First-principles data

At the r²SCAN level, Ru2SbAs3 [Pm] (at 600 K) shows a median mean free path Λ of thermal energy carriers of 23 nm, a median heat-carrier speed of 2.6 km/s and a median τ of heat-carrying phonons of 8.9 ps.
According to HSE06+SOC, free carriers (electrons) in Sr2Zn2As3 [C2/m] has a 600 K Seebeck coefficient when doped to 1e+18 carriers per cubic centimeter of -508 uV/K, a 600 K Seebeck coefficient when doped to 1e+19 carriers per cubic centimeter of -324 uV/K, a 600 K Seebeck coefficient when doped to 1e+20 carriers per cubic centimeter of -152 uV/K and a 600 K Seebeck coefficient when doped to 1e+21 carriers per cubic centimeter of -22 uV/K.
According to HSE, free carriers (electrons) in CsNdS2 [R-3m] has a 600 K Seebeck coefficient when doped to 1e+18 carriers per cubic centimeter of -608 uV/K, a 600 K Seebeck coefficient when doped to 1e+19 carriers per cubic centimeter of -410 uV/K, a 600 K Seebeck coefficient when doped to 1e+20 carriers per cubic centimeter of -219 uV/K and a 600 K Seebeck coefficient when doped to 1e+21 carriers per cubic centimeter of -73 uV/K.
At the r2SCAN+U level, Ba2CaFeO6 [Fm-3m] (remark: without LO-TO splitting) shows an ω_max(Γ) of 679 cm⁻¹.
According to r2SCAN+rVV10, BiTeSe [C2/m] (for T = 600 K) has a 50% thermal conductivity accumulation frequency at 100 nm grain size of 28 cm⁻¹ and a 90% thermal conductivity accumulation frequency at 100 nm grain size of 68 cm⁻¹.
At the r2SCAN+SOC level, free carriers (electrons) in Ca2ScNbO6 [P2_1/c] shows a 300 K Seebeck coefficient when doped to 1e+18 carriers per cubic centimeter of -538 uV/K, a 300 K Seebeck coefficient when doped to 1e+19 carriers per cubic centimeter of -346 uV/K, a 300 K Seebeck coefficient when doped to 1e+20 carriers per cubic centimeter of -199 uV/K and a 300 K Seebeck coefficient when doped to 1e+21 carriers per cubic centimeter of -106 uV/K.
According to r²SCAN, HfZr2Ni4Bi4 [I-42m] has a clamped-ion dielectric permittivity ε(∞) of 20.4, an ε0 − ε∞ of 4.08, an index of refraction of 4.52, a refractive index anisotropy (Δn) of 0.054, a reflectance R (hν < Eg) of 0.407 and an electronic part of the polarisability (αel) of 48.5 Å³ per formula unit.
At the r²SCAN level, La2AgS4 [P2_1/c] (for T = 300 K) shows an intragranular κ_lat along the a axis (grain size 100 nm) of 0.57 W/(m·K), an intragrain lattice thermal conductivity along b for a grain size of 100 nm of 0.57 W/(m·K) and a κL along c in a single 100 nm grain of 0.62 W/(m·K).
At the r2SCAN+rVV10 level, CaMg2BiAs [P3m1] shows an average on-site harmonic force constant for calcium of 57 N/m, an average on-site harmonic force constant for magnesium of 77 N/m, an average on-site harmonic force constant for bismuth of 106 N/m and an average on-site harmonic force constant for arsenic of 91 N/m.
At the r²SCAN level, Ca2Pd3O8 [R-3m] (for T = 300 K) shows a lattice thermal conductivity along the a axis of 31 W/(m·K), a κL along b of 31 W/(m·K) and a κph ∥ c of 18 W/(m·K).
According to r2SCAN+rVV10, BaSeS3 [Pnma] has a vibrational Helmholtz free energy at 50 K of 31 meV/atom, a vibrational Helmholtz free energy at 100 K of 27 meV/atom, a vibrational Helmholtz free energy at 200 K of 5 meV/atom, a vibrational Helmholtz free energy at 298 K of -26 meV/atom, a vibrational Helmholtz free energy at 600 K of -166 meV/atom and a vibrational Helmholtz free energy at 1000 K of -410 meV/atom.
At the HSE level, KZrSnF7 [Pmna] shows a clamped-ion dielectric permittivity ε(∞) of 2.53, an index of refraction of 1.59, a refractive index anisotropy (Δn) of 0.016, a reflectance R (hν < Eg) of 0.052 and an electronic part of the polarisability (αel) of 12.5 Å³ per formula unit.